Calculated properties

DFT (LDA) predicts that Ga4SSe3 in P3m1, no. 156 (+2.4% shear strain between [11-20] and [0001]) has a directionally averaged hole effective mass (harmonic mean) of 0.263 m_e.